Te-substituted AlSb (F-43m, 3.12% Te occupancy on the Sb site, 5.4×10²⁰ cm⁻³), periodically arranged neutral impurities, cell dimensions from r2SCAN+rVV10 for the undoped crystal, no spin-orbit interaction
functional: DFT-r2SCAN
remark: the same calculation in HSE06 missed its lab check; the sampled k-points may miss some valleys
optical mass of the pristine host at the same free-electron density with compensating jellium: 0.412 mₑ
unscreened ħω_p (undoped host, same electron count, jellium background): 1.34 eV

Bi-doped Si3Ge (P-4m2, 1.56% of Ge sites substituted, 1.9×10²⁰ cm⁻³), long-range-ordered alloy, regularly spaced neutral dopants, constrained to the pristine r2SCAN cell, no SO coupling
functional: TASK on r²SCAN geometries
remark: the same calculation in HSE06 missed its lab check
optical effective mass of the undoped host in the rigid-band approximation at the same electron concentration: 0.446 mₑ
unscreened plasma frequency ħω_p (rigid-band model of the undoped host, same electron density): 0.763 eV

S-substituted AlP (F-43m, 3.12% S occupancy on the P site, 7.6×10²⁰ cm⁻³), periodically repeated neutral dopants, lattice constants fixed at the undoped r2SCAN values, no SOC
functional: LAK on r²SCAN geometries
remark: the same calculation in HSE06 missed its lab check
optical effective mass of the undoped host in the rigid-band approximation at the same electron concentration: 0.450 mₑ
unscreened plasma frequency ħω_p (rigid-band model of the undoped host, same electron density): 1.53 eV

4H-SiC (P63mc) with Be on 2.78% of the Si sites (1.3×10²¹ cm⁻³), periodic array of neutral dopants, site beside 4 C (hexagonal), at the undoped r2SCAN lattice, site symmetry 3m, no spin-orbit coupling
functional: LAK on r²SCAN geometries
remark: the same calculation in HSE06 missed its lab check; another form is close in energy, and other methods may prefer it
Drude effective mass for an equal density of holes in the rigid bands of the undoped host: 1.12 mₑ
unscreened ħω_p (undoped host, rigid bands, same hole concentration): 1.82 eV